Calculations on an Al atom (bonded to O and 2 C, and to O of the surface) of intact adsorbed AlMe2(OiPr) on amorphous Al2O3 with 7.2 OH per nm² (coverage 0.90 per nm²) with r2SCAN on r2SCAN+rVV10 geometries (remark: one small patch, and a learned potential made the glass; the surface is metastable, as it has a lower form; a bond of the surface opens) yield a Bader charge of Al (ground state) of 2.37 e, a Bader charge of Al (with the core hole, counting its charge) of 2.56 e and an adsorbate's gain of Bader electrons with the core hole (which overstates the charge transfer) of 0.17. With r2SCAN, we obtain for an Al atom inserted into amorphous GeO2 (total charge +1, sample mean over the set of cells) (remark: a learned potential made the glass) a Bader charge of Al (at the start of migration) of 2.59 e, a net spin moment (at the start of migration) of 0 μB, a distance from Al to its nearest atom (at the start of migration) of 1.69 Å and a strain energy of the glass (at the start of migration) of 7.60 eV. With r2SCAN, we obtain for diffusion of interstitial aluminum in Nb4N3 [I4/mmm] a Bader charge of Al (at the transition state) of 0.69 e, a magnetic moment of Al (at the transition state) of 0.0 μB, a relaxation volume (at the transition state) of 21.8 Å³, a shortest Al-Nb distance (at the transition state) of 2.36 Å and a shortest Al-N distance (at the transition state) of 2.93 Å. Calculations on an Al atom (bonded to 7 Ti at 2.73 to 2.89 Å and 2 Hf at 2.76 to 3.02 Å; in the electrode's outer plane) in a stack of amorphous HfO2 between Ti3AlC(001) electrodes with r2SCAN (remark: one small model of the interface; the stack's own moments are left out) yield a Bader charge of Al (ground state) of -1.34 e. Calculations on an Al atom (in CH3Al; bonded to C, and to 2 O of the surface) of the adsorbed product of the step AlMe2* → AlMe* + Me* (earlier: AlMe3 monomer dissociates at its bond to Me) on bare amorphous InGaZnO4 (coverage 0.86 per nm²) with r2SCAN on r2SCAN+rVV10 geometries (remark: one small patch, and a learned potential made the glass; the product may have lower forms) yield a Bader charge of Al (ground state) of 2.35 e, a Bader charge of Al (with the core hole, counting its charge) of 2.59 e and an adsorbate's gain of Bader electrons with the core hole (which overstates the charge transfer) of 0.39. Calculations on an Al_N center in MoN [Pnma] with r2SCAN yield a Bader charge of Al of 1.57 e, a magnetic moment of Al of 0.0 μB, a relaxation volume of 11.6 Å³, a shortest Al-Mo distance of 2.32 Å and a shortest Al-N distance of 2.85 Å. Calculations on the (Al_Si–Si_N) defect complex in beta-Si3N4 (charge +2, on the N site with 3 Si at 1.73 Å, atom: Al with 4 N at 1.80 to 2.07 Å, part of the defect) with r2SCAN yield a Bader charge of Al (ground state) of 2.39 e. With r2SCAN, we obtain for an Al atom inserted into amorphous HfO2 (total charge +1, sample mean over the set of cells) (remark: a learned potential made the glass; charge or spin leaves the guest in some cells) a Bader charge of Al (at the transition state of migration) of 2.56 e, a net spin moment (at the transition state of migration) of 0 μB, a distance from Al to its nearest atom (at the transition state of migration) of 1.71 Å and a strain energy of the glass (at the transition state of migration) of 9.44 eV. Calculations on the (Si_Al–N_i) defect complex in AlN (charge 0, atom: Al with 5 N at 1.91 to 2.05 Å, 2.0 Å from the defect) with r2SCAN yield a Bader charge of Al (ground state) of 2.42 e and a change in the Bader charge of Al (from the perfect crystal) of 0.02 e. Calculations on a surface Al atom (bonded to 6 Ru and 3 Al, and to 2 C and Co of the adsorbate; 0.2 Å below the adsorbate-free surface's top heavy atom) beside intact adsorbed dicobalt hexacarbonyl tert-butylacetylene on clean (110) surface of RuAl (at a coverage of 1.00/nm²) with r2SCAN on r2SCAN+rVV10 geometries (remark: at best metastable, as a reacted form is lower) yield a Bader charge of Al (ground state) of 2.08 e and a Bader charge of Al (with the core hole, counting its charge) of 0.82 e. Calculations on Al on Zn's site at the I1 stacking fault on (0001) in ZnO [P63mc] (charge +1) with r2SCAN yield a Bader charge of Al (on the site nearest the fault plane) of 2.56 e, a distance from Al to its nearest atom (on the site nearest the fault plane) of 1.793 Å, a Bader charge of Al (far from the fault) of 2.56 e and a distance from Al to its nearest atom (far from the fault) of 1.792 Å. Calculations on an Al atom (in C4H10AlO4; bonded to O and C, and to 2 O of the surface) of the adsorbed product of the step O-AlMe(OiPr)* + O3 → O-AlMe(OCMe2-OOOH)* (earlier: AlMe2(OiPr) monomer binds at O-H and loses Me as CH4) on α-cristobalite SiO2(101) slab with single (Q3) silanols at a coverage of 4.9 nm⁻² (at a coverage of 0.61/nm²) with r2SCAN on r2SCAN+rVV10 geometries (remark: the product may have lower forms) yield a Bader charge of Al (ground state) of 2.42 e, a Bader charge of Al (with the core hole, counting its charge) of 2.76 e and an adsorbate's gain of Bader electrons with the core hole (which overstates the charge transfer) of 0.23. Calculations on a single interstitial Al atom in a-SiOCN:H with 11% H (total charge +1, sample mean over the set of cells) with r2SCAN (remark: the glass is a bond-switching model) yield a Bader charge of Al (at the transition state of migration) of 2.11 e, a net spin moment (at the transition state of migration) of 0 μB, a distance from Al to its nearest atom (at the transition state of migration) of 1.68 Å and a strain energy of the glass (at the transition state of migration) of 4.73 eV. With r2SCAN on r2SCAN+rVV10 geometries, we obtain for an Al atom (bonded to 2 C, and to O and Ru of the surface) of intact adsorbed AlMe3 on Ru(0001), with a quarter layer of O in hcp hollows (2×2) (coverage 0.99 per nm²) (remark: partly dissociated, with a bond stretched by over 18%; at best metastable, as a reacted form is lower) a Bader charge of Al (ground state) of 2.29 e, a Bader charge of Al (with the core hole, counting its charge) of 1.94 e and an adsorbate's gain of Bader electrons with the core hole (which overstates the charge transfer) of 1.06. With r2SCAN on r2SCAN+rVV10 geometries, we obtain for an Al atom (in Al2Cl5; bonded to 3 Cl, and to 3 Cu of the surface; one of 2 alike) of reacted Al2Cl6 (split into Al2Cl5 (on Cu) and Cl (on Cu)) on bare Cu(111) (coverage 1.14 per nm²) (remark: other products may be lower) a Bader charge of Al (ground state) of 2.11 e, a Bader charge of Al (with the core hole, counting its charge) of 1.54 e, an adsorbate's gain of Bader electrons with the core hole (which overstates the charge transfer) of 1.36 and a range of the initial-state Al 2p3/2 shifts over the like atoms (highest less lowest) of 0.10 eV. Calculations on an Al atom (bonded to 3 Cl, and to Si of the surface) of intact adsorbed AlCl3 on NiSi(010) (clean surface, Pnma indexing, b = shortest axis) (at a coverage of 0.89/nm²) with r2SCAN on r2SCAN+rVV10 geometries (remark: the thin slab distorts; the surface is metastable, as it has a lower form) yield a Bader charge of Al (ground state) of 2.20 e, a Bader charge of Al (with the core hole, counting its charge) of 1.48 e and an adsorbate's gain of Bader electrons with the core hole (which overstates the charge transfer) of 1.41.